According to HSE06 on r2SCAN geometries, an O atom (bonded to 3 Ga and 1 Zn at 1.91 to 2.34 Å) in a-InGaZnO (In:Ga:Zn = 1:3:6) (quenched structure 1, no defects) (remark: such values missed their lab check; a learned potential made the glass) has a ¹⁷O quadrupole coupling C_Q (eQV_zz/h) of -2.54 MHz.

At the ωB97M-V//r2SCAN+rVV10 level, the etch step (*Si)2(*SiH)Si(OH) + HF(g) → (*Si)2SiF(OH) + *SiH2 (HF breaking the Si-Si dimer bond) on Si(100)-(2×1) bearing one H and one OH per dimer, with the OH groups lined up along one side of the row (lateral cell area of 1.18 nm²) (remark: r2SCAN+rVV10 missed its lab check on barriers; a higher saddle may lie on the way; a lower path may exist) shows a reaction barrier with respect to the adsorbed reactant of 2.02 eV, a relative energy of the transition state, with the separated reactants as zero of 1.36 eV and a reverse reaction barrier of 2.94 eV.

According to DFT-LDA, polar orthorhombic (Pca21) ZrO2 with Ti on 6.25% of the cation sites ((111) film at -2% biaxial strain, one quasi-random Zr30Ti2O64 cell, single domain, axis 1 the long one and 3 along the polarization as counted from fluorite) (remark: not checked against measurements) has a piezoelectric charge constant d33,f of a clamped film, perpendicular to the film plane of -2.54 pm/V.

According to HSE06 on r2SCAN geometries, an O atom (neighbours Ga at 1.84 Å (which has 4 O), Zn at 1.99 Å (5 O), In at 2.11 Å (5 O); 2.63 Å from the defect) at interstitial H (charge 0; as H on metal; nearest metals Zn at 1.9 Å, Zn at 1.9 Å, In at 2.8 Å, In at 3.0 Å and Ga at 3.2 Å) in amorphous In-Ga-Zn oxide (In:Ga:Zn = 2:3:1) (remark: a learned potential made the glass; this form is never the stable one in HSE06) has a ¹⁷O Fermi contact term of -8.5 MHz, a smallest-magnitude ¹⁷O A-tensor principal component of 3.8 MHz, a principal ¹⁷O HFCC (middle in magnitude) of 4.1 MHz and a ¹⁷O hyperfine coupling A_zz (largest-magnitude principal value) of -33.4 MHz.

According to PBEsol + Boltzmann transport with a constant mean free path, ZrCo2Si2 (space group I4/mmm) (r2SCAN structure) (remark: not checked against measurements) has a transverse ordinary magnetoresistance Δρ/ρ_0 (three-axis mean, B × mean free path = 100 T·nm) of 0.88 %, a transverse ordinary magnetoresistance Δρ/ρ_0 (three-axis mean, B × mean free path = 1000 T·nm) of 29 %, a three-axis-averaged longitudinal orbital magnetoresistance at Bλ = 100 T·nm of 0.35 % and a three-axis-averaged longitudinal orbital magnetoresistance at Bλ = 1000 T·nm of 8.7 %.

At the HSE06 on r2SCAN geometries level, an O atom (of a hydroxyl; neighbours In at 2.14 Å (which has 6 O), In at 2.19 Å (6 O); H at 0.979 Å; 0.98 Å from the defect) at interstitial H (charge -1; as a hydroxyl; nearest metals Zn at 2.2 Å, In at 2.4 Å, In at 2.6 Å, In at 2.7 Å and Ga at 3.0 Å) in amorphous In-Ga-Zn oxide (In:Ga:Zn = 3:1:2) (remark: such values missed their lab check; a learned potential made the glass; metals trap two of the electrons, and in HSE06 such forms are almost never as stable as charge +1; the sign means little, as η is near 1) shows a ¹⁷O quadrupole coupling C_Q (eQV_zz/h) of -5.68 MHz and a quadrupolar asymmetry of 0.90.

According to CCSD(T)//PBE0-D3(BJ), the gas-phase reaction Si2Cl6 + NH3 → Si(SiCl3)Cl2(NH2) + HCl (remark: not checked against measurements; the barrier from the reactants' complex may be much higher) has an enthalpy of activation, ΔH‡, at T = 298 K for a single step, with separated reactants as the zero of enthalpy of 46.5 kJ mol⁻¹.

According to ωB97M-V/SMD//B3LYP-D4, the aqueous cleavage of the Y-O bond of Y(OH)2(H2O)-OSi(OH)3 (a cluster model of a silicate of Y) by acid hydrolysis with H3O⁺ (3 additional explicit water molecules, 1 M etchant, hydrolysis) (remark: this method missed its lab check; the metal has fewer neighbors than in many solids, so may react far more easily than its film; the metal may hold too few waters; ωB97M-V's barriers on metals are below measured ones; forms with a further bridge, which can be much lower, were left out) has a ΔG‡ at 25 °C (maximum rise in G from the reactants or any prior minimum) of 38.9 kJ mol⁻¹ and a log10(k_Eyring/s⁻¹) per bond at 25 °C with 1 mol/L etchant of 6.0.

According to r2SCAN+rVV10, a free-standing ZrO2 slab (parent phase: polar orthorhombic Pca21, orientation: (011), cation layers: 8) (c as the polar axis, uptake of 2 H2O per surface in a 38 Å² cell) (remark: not checked against measurements; it may have no barrier to the lower form; sensitive to the arrangement of H; only metastable; the k-mesh can miss a band edge) has a depth of the bulk conduction band minimum below the vacuum level of the positive polar face of 0.48 eV and an electron affinity (EA) based on the bulk conduction band edge, on the face with negative polarisation charge of 2.54 eV.

According to HSE06 on r2SCAN geometries, a Ga atom (bonded to 4 O; 3.52 Å from the defect) at interstitial H (charge -1; as a hydroxyl; nearest metals Ga at 2.3 Å, In at 2.6 Å, Ga at 2.7 Å, In at 3.0 Å and Ga at 3.5 Å) in amorphous In-Ga-O with In:Ga = 2:1 (remark: such values missed their lab check; a learned potential made the glass; it may ionize in a larger cell; metals trap two of the electrons, and in HSE06 such forms are almost never as stable as charge +1; includes a lasting rearrangement of the glass) has a ⁷¹Ga quadrupole coupling C_Q (eQV_zz/h) of 33.2 MHz.

At the r2SCAN with semicore states level, an O atom (bonded to 1 In and 2 Ga at 1.83 to 2.12 Å) in a-InGaZnO (In:Ga:Zn = 2:2:1) (quenched structure 4, no defects) (remark: such values missed their lab check; a learned potential made the glass) shows a ¹⁷O quadrupole coupling C_Q (eQV_zz/h) of 4.86 MHz.

At the ωB97M-V/SMD//B3LYP-D4 with no outer waters level, aqueous C4H7NO4 (singlet, protonated at amine N and carboxyl O; ligand, in any protonation state: iminodiacetate) shows a highest occupied molecular orbital (HOMO) energy of -10.033 eV, a LUMO level (possibly a diffuse orbital) of 0.882 eV, a Gibbs energy of solvation in a continuum solvent of -180.3 kJ mol⁻¹ and a magnitude of the dipole moment of 14.89 D.